Computed values

formula	system	theory	remark	result
second transition structure in the aqueous cleavage of the Si-O bond of Si(OSiH₃)₂(OH)-OH (a cluster model of SiO₂) by HF₂⁻ in the presence of NH₄⁺	3 further explicit waters, etchant at 1 mol/L, its parts already together, associative path; at this point: H transfer	ωB97M-V/SMD//B3LYP-D4	-	Wiberg bond index of the Si–O bond to the leaving group 0.70; IAO partial charge of the central Si 1.91 e; q_IAO(leaving O) -0.87 e
transition state 2 for aqueous-phase rupture of the Si–O bond by H₂O in a Si(OH)F₂-OSiH₃ cluster representing SiO₂	no further explicit waters, etchant at 1 mol/L, associative path; at this point: Si-O breaks and H transfer	ωB97M-V/SMD//B3LYP-D4	-	Wiberg bond index of the Si–O bond to the leaving group 0.42; IAO partial charge of the central Si 2.01 e; q_IAO(leaving O) -0.96 e
transition state 2 for aqueous-phase rupture of the Si–O bond by H₂O in a Si(OH)₂F-OSi(OH)₃ cluster representing SiO₂	4 further explicit waters, in pure water, associative path; at this point: H transfer	ωB97M-V/SMD//B3LYP-D4	-	Wiberg bond index of the Si–O bond to the leaving group 0.65; IAO partial charge of the central Si 1.92 e; q_IAO(leaving O) -1.02 e
aqueous-phase TS2 for H₃O⁺ acid hydrolysis of the Si-O bond in the SiO₂ model cluster Si(OSiH₃)(OH)₂-OSiH₃	6 further explicit waters, etchant at 1 mol/L, associative path; at this point: H transfer	ωB97M-V/SMD//B3LYP-D4	-	Wiberg bond index of the Si–O bond to the leaving group 0.47; IAO partial charge of the central Si 1.87 e; q_IAO(leaving O) -0.90 e
first transition state in the aqueous cleavage of the Si-O bond of Si-OH at a corner of the cube Si8O12, whose other corners bear H (a cluster model of SiO2) by HF2⁻	3 further explicit waters, etchant at 1 mol/L, associative path; at this point: Si-F forms	ωB97M-V/SMD//B3LYP-D4	-	Wiberg bond index of the Si–O bond to the leaving group 0.77; IAO partial charge of the central Si 1.92 e; q_IAO(leaving O) -0.91 e; WBI(Si–F, forming) 0.21
the first transition state in the aqueous cleavage of the Si-O bond of Si(OH)3-OC(O)CH3 (a cluster model of deposited SiO2) by OH⁻	3 further explicit waters, etchant at 1 mol/L, associative path; at this point: Si-O forms and 2 H transfers	ωB97M-V/SMD//B3LYP-D4	-	Wiberg bond index of the Si–O bond to the leaving group 0.52; IAO partial charge of the central Si 1.87 e; q_IAO(leaving O) -0.68 e; WBI(Si–O, forming) 0.28
fourth intermediate in the aqueous cleavage of the Si-O bond of SiF3-OHf(OH)3 (a cluster model of a silicate of Hf) by HF	3 further explicit waters, etchant at 1 mol/L, associative path; at this point: adduct	ωB97M-V/SMD//B3LYP-D4	-	Wiberg bond index of the Si–O bond to the leaving group 0.45; IAO partial charge of the central Si 1.97 e; q_IAO(leaving O) -0.82 e
TS2 structure on the Si–O cleavage pathway of SiF₃-OSiH₃ (a molecular model of SiO₂) reacting with H₃PO₄ in water	1 further explicit water, etchant at 1 mol/L, associative path; at this point: Si-O forms	ωB97M-V/SMD//B3LYP-D4	-	Wiberg bond index of the Si–O bond to the leaving group 0.61; IAO partial charge of the central Si 1.98 e; q_IAO(leaving O) -1.01 e; WBI(Si–O, forming) 0.15
intermediate in the aqueous cleavage of the Si-O bond of SiF-O at a bridgehead of the cage Si(OSiH2O)3SiH (a cluster model of SiO2) by H3PO4	3 further explicit waters, etchant at 1 mol/L, associative path; at this point: adduct	ωB97M-V/SMD//B3LYP-D4	-	Wiberg bond index of the Si–O bond to the leaving group 0.65; IAO partial charge of the central Si 1.92 e; q_IAO(leaving O) -1.00 e
first transition state in the aqueous cleavage of the Si-O bond of SiF3-OAl(OH)3⁻ (a cluster model of a silicate of Al) by HF2⁻	3 further explicit waters, etchant at 1 mol/L, associative path; at this point: Si-F forms	ωB97M-V/SMD//B3LYP-D4	continuum solvation is poor at so high a charge	Wiberg bond index of the Si–O bond to the leaving group 0.87; IAO partial charge of the central Si 2.08 e; q_IAO(leaving O) -1.06 e; WBI(Si–F, forming) 0.13
TS1 for Si–O bond cleavage in Si(OH)₃-OSiH₃ (SiO₂ cluster model) by aqueous HF₂⁻	6 further explicit waters, etchant at 1 mol/L, associative path; at this point: Si-F forms	ωB97M-V/SMD//B3LYP-D4	-	Wiberg bond index of the Si–O bond to the leaving group 0.63; IAO partial charge of the central Si 1.90 e; q_IAO(leaving O) -1.04 e; WBI(Si–F, forming) 0.22
the first transition state in the aqueous cleavage of the Si-O bond of Si(OSiH3)(OH)2-OH (a cluster model of SiO2) by H2PO4⁻	3 further explicit waters, etchant at 1 mol/L, associative path; at this point: Si-O forms	ωB97M-V/SMD//B3LYP-D4	-	Wiberg bond index of the Si–O bond to the leaving group 0.66; IAO partial charge of the central Si 1.89 e; q_IAO(leaving O) -0.94 e; WBI(Si–O, forming) 0.23
second transition state in the aqueous cleavage of the Si-O bond of Si(OH)2-O in the ring Si(OH)2O(SiH2O)2 (a cluster model of strained SiO2) by HF2⁻ with NH4⁺	3 further explicit waters, etchant at 1 mol/L, its parts already together, associative path; at this point: Si-O breaks and 2 H transfers	ωB97M-V/SMD//B3LYP-D4	-	Wiberg bond index of the Si–O bond to the leaving group 0.24; IAO partial charge of the central Si 1.94 e; q_IAO(leaving O) -1.00 e
the second intermediate in the aqueous cleavage of the Si-O bond of SiF3-OSn(OH)3 (a cluster model of a silicate of Sn) by F⁻	3 further explicit waters, etchant at 1 mol/L, associative path; at this point: adduct	ωB97M-V/SMD//B3LYP-D4	-	Wiberg bond index of the Si–O bond to the leaving group 0.66; IAO partial charge of the central Si 2.06 e; q_IAO(leaving O) -0.87 e
TS2 structure for aqueous-phase Si–O scission of SiH₂(GeH₃)-OH (a molecular model of SiGe) by the HF₂⁻ anion	3 further explicit waters, etchant at 1 mol/L, associative path; at this point: 2 H transfers	ωB97M-V/SMD//B3LYP-D4	-	Wiberg bond index of the Si–O bond to the leaving group 0.44; IAO partial charge of the central Si 0.95 e; q_IAO(leaving O) -0.83 e
first transition state in the aqueous cleavage of the Si-O bond of Si(CH3)(OH)2-OSiH3 (a cluster model of a low-k organosilicate) by acid hydrolysis with H3O⁺	4 further explicit waters, etchant at 1 mol/L, associative path; at this point: Si-O forms and 2 H transfers	ωB97M-V/SMD//B3LYP-D4	-	Wiberg bond index of the Si–O bond to the leaving group 0.45; IAO partial charge of the central Si 1.79 e; q_IAO(leaving O) -0.89 e; WBI(Si–O, forming) 0.37